Simulation summary

* orthorhombic NaInBr$_{2}$ (space group Cmcm, no. 63): optB86b-vdW theoretical least direct gap 1.55 eV
* rhombohedral RaPtF$_{6}$ (space group R$\bar{3}$, no. 148): DFT-r2SCAN theoretical least direct gap 3.24 eV
* orthorhombic K$_{3}$S$_{2}$ (space group Immm, no. 71): DFT-HSE06 theoretical least direct gap 3.20 eV
* monoclinic PbHgBr$_{4}$ (space group C2/m, no. 12): DFT-HSE06 theoretical least direct gap 3.00 eV
* spinel ZnGa2O4 (space group Fd-3m): DFT-HSE06 theoretical least direct gap 4.60 eV, density 6.17 g/cm³, energy above competing phases -51 meV/atom [observed: density = 6.15 g/cm³]
* monoclinic CuScSeS (space group C2/m, no. 12): DFT-HSE06 theoretical least direct gap 1.85 eV, density 4.58 g/cm³, energy above competing phases 0 meV/atom
* β-TeI (space group C2/m, no. 12): r2SCAN+D4 theoretical least direct gap 1.19 eV [observed: TeI (α, P-1): optical gap = 1.32 eV (optical)]
* Bi2GeTe4 (space group R-3m): DFT-HSE06 theoretical least direct gap 1.03 eV [observed: band gap = 0.23 eV]
* PbRu(CN)4 (space group P21): DFT-HSE06 theoretical least direct gap 2.91 eV
* tetragonal Sr(PF$_{6}$)Cl (space group P4/nmm, no. 129): DFT-HSE06 theoretical least direct gap 7.47 eV
* Li2WO4-IV (space group C2/c): DFT-HSE06 theoretical least direct gap 5.57 eV, theoretical band gap with spin-orbit coupling 5.28 eV [observed: Li2WO4 (R-3): optical gap = 3.5 eV (indirect-transition Tauc fit, Kubelka-Munk Tauc plot)]
* rhombohedral NbAs$_{7}$O$_{13}$ (space group R3m, no. 160): r2SCAN+D4 theoretical least direct gap 4.37 eV
* tetragonal Ba$_{2}$CaPbF$_{8}$ (space group I4/mmm, no. 139): DFT-HSE06 theoretical least direct gap 6.86 eV
* trigonal NaLi$_{3}$I$_{4}$ (space group P3m1, no. 156): r2SCAN+rVV10 theoretical least direct gap 4.05 eV
* Hg2SO4 (space group P2/c): DFT-HSE06 theoretical least direct gap 4.02 eV
* orthorhombic NaAgBr$_{2}$ (space group Pmmn, no. 59): DFT-HSE06 theoretical least direct gap 3.65 eV